Calculated properties

[r2SCAN meta-GGA] amorphous In-Ga-Zn-O (In:Ga:Zn = 1:1:2), 11 O atoms (those within 4 Å of the defect) at an O vacancy (charge 0; the missing O was bonded to 2 Ga and 1 Zn; nearest metals Ga at 1.5 Å, Ga at 1.8 Å, Ga at 3.2 Å, Zn at 3.3 Å and Zn at 3.4 Å) (remark: not checked against measurements; a learned potential made the glass; includes a lasting rearrangement of the glass): mean initial-state O 1s binding-energy shift (relative to the same atoms without the defect) = 0.01 eV
[transition-state theory on optB88-vdW//r²SCAN+rVV10] bare Ru(0001), reaction RuO4 → RuO3* + O* at a full inhibitor layer of isopropanol (bound by iPrOH → C3H7O* + ½ H2; 3.8 per nm²), less one molecule per cell,, 1.57 nm² cell, gas at 10 Pa (remark: not checked against measurements; an unconfirmed saddle; its electronic state is in doubt; with estimated vibrations): log10 of the net rate per site in s⁻¹, ignoring competing reactions (150 °C) = 4.3, log10 of the net rate per site in s⁻¹, ignoring competing reactions (250 °C) = 4.2, log10 of the net rate per site in s⁻¹, ignoring competing reactions (350 °C) = 4.2
[PBEsol + Landauer transport] bcc molybdenum (110) junction with a 3-atomic-plane N-terminated rock-salt TiN(111) liner, stack given from the bottom up, 10/9/10 in-plane cell matching, maximum strain 0.9%, parallel close-packed rows (remark: the same calculation in r2SCAN missed its lab check on sharp joins of pure metals; an idealized interface): specific resistance = 2.24 fΩ m², mean electron reflection probability = 72.7 %, Landauer conductance per area = 0.3250 ×10¹⁵ S/m²
[r²SCAN+rVV10 on rescaled PBEsol geometries] WSi2, crystal surface cut parallel to the (1 1 -1) plane, C11b structure, unreconstructed, vicinal to (110), lowest-energy edge termination in PBEsol at midway chemical potentials, whose least coordinated atom is Si with 5 neighbours, with 1 more Si atom per period than the crystal and its terraces would have (remark: not checked against measurements): surface energy (chemical potentials midway between the pure elements' limits) = 2.6 J/m²
[PBE0-D3(BJ)//ωB97X-D3(BJ)] the gas-phase ion-pair formation e⁻ + Ta(OMe) → Ta⁺ + OCH3⁻ + e⁻ (remark: not checked against measurements; an atom's spin-orbit lowering may be too small): thermochemical threshold energy at 0 K = 10.28 eV
[PBEsol on rescaled r²SCAN geometries] TiSi (Pnma, no. 62), free-standing (010) slab, 0.91 nm thick,, 5 atomic layers thick, [100] transport direction, T = 300 K (remark: not checked against measurements; very sensitive to the Fermi level): ballistic conductance per width = 1.70 G₀/nm, ballistic conductance per cross-sectional area = 0.146 ×10¹⁵ S/m², ratio to the bulk's ballistic conductance per area = 0.576, ratio to the bulk's conductivity (at the same constant relaxation time) = 0.273
[r2SCAN meta-GGA] h-BN-like GaN with 16.7% Er substitution on the cation sublattice, layers constrained to be planar, zero external stress, random alloy modelled by one Ga40Er8N48 SQS (remark: the same calculation in HSE06 missed its lab check; 4f levels left out): calculated band gap (counting any defect levels) = 1.6 eV
[GGA-PBEsol] P42/nmc-phase ZrO2 whose cation sites are 3.12% Ba and whose O sites are 1.56% vacant, the vacancies compensating the dopant, polar-phase (111) in-plane lattice, ε∥ = -3%, this phase in its lowest-energy epitaxial orientation, single quasirandom Zr31BaO63 supercell (remark: the same calculation in r2SCAN+rVV10 missed its lab check; the tetragonal cell is distorted, and is tetragonal only on average): mean static permittivity (at fixed strain) = 35.8, static permittivity normal to the film (at fixed strain, with its fourfold axis at about 55° to the film's normal) = 45.8, lowest principal static permittivity (at fixed strain) = 19.2, middle principal static permittivity (at fixed strain) = 32.7, highest principal static permittivity (at fixed strain) = 55.6